First-principles data

r²SCAN run on L12 Ni3Ge (Pm-3m), dilute Pd solute (remark: it replaces Ni) finished: heat of solution at saturation = 0.60 eV, change of volume = 5.6 Å³ per solute atom